{"compound": "InBiSr2O6", "space_group": "P2_1/c", "method": "HSE06 hybrid DFT", "calculated energy gap [eV]": 2.25}
{"compound": "AlGaCa2O5", "space_group": "Pnma", "method": "HSE06 hybrid DFT", "calculated energy gap [eV]": 4.56}
{"compound": "MoNa4O4Te", "space_group": "P-42m", "method": "HSE06 hybrid DFT", "calculated energy gap [eV]": 2.99}
{"compound": "CuLuSe2", "space_group": "P3m1", "method": "DD-r2SCANH with spin-orbit coupling", "calculated energy gap [eV]": 2.06}
{"compound": "AlCd7P16", "space_group": "P1", "method": "r2SCANh", "calculated energy gap [eV]": 0.86}
{"compound": "BiZnPdRh", "space_group": "Cmcm", "method": "DFT (PBEsol)", "calculated energy gap [eV]": 0.00}
{"compound": "CdMgSr3As2Se2", "space_group": "P6_3mc", "method": "DD-RSH-CAM with spin-orbit coupling", "calculated energy gap [eV]": 2.22}
{"compound": "V12Ag12BrF71", "space_group": "Pm", "method": "HSE06 hybrid DFT", "calculated energy gap [eV]": 1.63}
{"compound": "Ir2RuTi2Ge2", "space_group": "I-42d", "method": "r2SCAN meta-GGA", "calculated energy gap [eV]": 0.52}
{"compound": "Al2NaCsTe2S2", "space_group": "C2/c", "method": "HSE06 hybrid DFT", "calculated energy gap [eV]": 2.91}
{"compound": "Al3BC3", "space_group": "P-3c1", "method": "HSE06 hybrid DFT", "calculated energy gap [eV]": 2.60}
{"compound": "kappa-phase Mo4Zr9O3", "method": "r2SCAN meta-GGA", "calculated energy gap [eV]": 0.00}
{"compound": "V8TaSn2GdO28", "space_group": "P-1", "method": "HSE06 hybrid DFT", "calculated energy gap [eV]": 4.02}
{"compound": "In4HgTe3", "space_group": "P2/c", "method": "r2SCAN+rVV10", "calculated energy gap [eV]": 0.00}
{"compound": "GeSeS", "space_group": "Pc", "method": "DD-RSH-CAM with spin-orbit coupling", "calculated energy gap [eV]": 3.12}
{"compound": "Zn4HgTe5", "space_group": "I-4", "method": "HSE06 hybrid DFT", "calculated energy gap [eV]": 1.70}
{"compound": "Zn8Ge3SiO16", "space_group": "P-4m2", "method": "HSEsol", "calculated energy gap [eV]": 3.78}
{"compound": "PbTe (lead telluride)", "space_group": "Cmcm", "method": "HSE06+D3", "calculated energy gap [eV]": 0.85, "expt.": "PbTe (cubic, Fm-3m): band gap 0.31 eV (298 K)"}
{"compound": "MoPtMgO6", "space_group": "P-42_1m", "method": "HSE06 hybrid DFT", "calculated energy gap [eV]": 2.04}
{"compound": "ThPb2O4", "space_group": "P4/nmm", "method": "r2SCAN+U", "calculated energy gap [eV]": 2.46}
{"compound": "Ca4ScGa3O10", "space_group": "P21/c", "method": "HSE06 hybrid DFT", "calculated energy gap [eV]": 4.15}
{"compound": "Cu7KS4", "space_group": "P1", "method": "r2SCAN meta-GGA", "calculated energy gap [eV]": 0.70}
{"compound": "AlIn6As7", "space_group": "Cm", "method": "HSE06 hybrid DFT", "calculated energy gap [eV]": 0.71}
{"compound": "In2Au6Cu", "space_group": "P-62m", "method": "DFT (PBEsol)", "calculated energy gap [eV]": 0.00}